DFT results

- orthorhombic W2IrB2 (tungsten iridium boride) in No. 58: r2SCAN density 17.18 g/cm³, energy above competing phases 55 meV/atom, cohesive energy 7.41 eV/atom, states at Fermi level 0.39 per eV per atom
- cubic Cs2NaRhCl6 (cesium sodium rhodium chloride) in No. 225: PBE density 3.51 g/cm³, energy above competing phases -27 meV/atom, cohesive energy 3.16 eV/atom
- orthorhombic As1 S1 Se1 in No. 24: r2SCAN density 3.38 g/cm³, cohesive energy 2.85 eV/atom
- ScMoGe in I4/mmm: r2SCAN density 6.70 g/cm³, cohesive energy 5.09 eV/atom, states at Fermi level 0.64 per eV per atom
- cubic Fe2IrSi (iron iridium silicide) in No. 216: r2SCAN density 11.31 g/cm³, cohesive energy 5.65 eV/atom, states at Fermi level 0.41 per eV per atom
- tetragonal La2ScAlO6 (lanthanum scandium aluminum oxide) in No. 87: PBE density 6.04 g/cm³, energy above competing phases 27 meV/atom, cohesive energy 6.84 eV/atom
- hexagonal CsTcBr3 (cesium technetium bromide) in No. 194: r²SCAN+rVV10 density 5.39 g/cm³, energy above competing phases 255 meV/atom, cohesive energy 3.35 eV/atom, states at Fermi level 0.55 per eV per atom
- tetragonal LaWRu4Ge3 (lanthanum tungsten ruthenium germanide) in No. 107: r2SCAN density 10.41 g/cm³, energy above competing phases 20 meV/atom, cohesive energy 5.87 eV/atom, states at Fermi level 0.41 per eV per atom
- triclinic AgFeV2O7 (silver iron vanadium oxide) in No. 2: r²SCAN+U density 4.42 g/cm³, energy above competing phases -3 meV/atom
- tetragonal Zr-Ni-Pd compound Zr4NiPd in No. 97: r2SCAN density 7.62 g/cm³, energy above competing phases 16 meV/atom, cohesive energy 5.63 eV/atom, states at Fermi level 1.01 per eV per atom
- orthorhombic Cu2GaAlSe4 (copper gallium aluminum selenide) in No. 31, no spin: r2SCAN density 5.16 g/cm³, cohesive energy 3.69 eV/atom
- orthorhombic B1 Lu1 S3 in No. 33: PBE density 5.00 g/cm³, energy above competing phases 91 meV/atom, cohesive energy 5.06 eV/atom
- triclinic NaMn2F6 (sodium manganese fluoride) in No. 1: r²SCAN+U density 3.39 g/cm³, energy above competing phases 41 meV/atom, states at Fermi level 0.12 per eV per atom
- rhombohedral K2LiDyBr6 (potassium lithium dysprosium bromide) in No. 146: r²SCAN+rVV10 density 3.66 g/cm³, energy above competing phases 71 meV/atom
- rhombohedral B1 Mg3 N3 in No. 167: r2SCAN density 2.89 g/cm³, energy above competing phases 124 meV/atom, cohesive energy 4.60 eV/atom; vs observed: B1 Mg3 N3 (tetragonal, high-pressure phase): density = 2.8 g/cm³ (calculated from lattice parameters)
- Heusler SmAg2In: r2SCAN density 9.20 g/cm³, energy above competing phases -22 meV/atom, states at Fermi level 0.33 per eV per atom
- SrYCuCoO5 in P4mm: r2SCAN density 5.76 g/cm³, energy above competing phases 38 meV/atom, cohesive energy 5.48 eV/atom
- tetragonal CsCuH4 (cesium copper hydride) in No. 140: r2SCAN density 3.09 g/cm³, cohesive energy 2.29 eV/atom
- monoclinic Y4Bi2O9 (yttrium bismuth oxide) in No. 12: r2SCAN density 6.97 g/cm³, cohesive energy 6.07 eV/atom
- tetragonal B4 C4 La1 Y1 in No. 83: r2SCAN density 4.84 g/cm³, energy above competing phases 21 meV/atom, cohesive energy 6.84 eV/atom, states at Fermi level 0.18 per eV per atom
- LuY2O3Cl3 in P4/nmm: r²SCAN+D4 density 5.69 g/cm³
- triclinic Na8Li25F33 (sodium lithium fluoride) in No. 2: r²SCAN+rVV10 density 2.66 g/cm³, energy above competing phases 53 meV/atom, cohesive energy 4.29 eV/atom
- RbCoMn3O8 in R3m: r²SCAN+rVV10 density 3.92 g/cm³, energy above competing phases 30 meV/atom, cohesive energy 4.97 eV/atom
- rhombohedral C1 Li2 N2 Ta2 in No. 166: r2SCAN density 10.08 g/cm³, energy above competing phases 45 meV/atom, cohesive energy 6.14 eV/atom, states at Fermi level 0.16 per eV per atom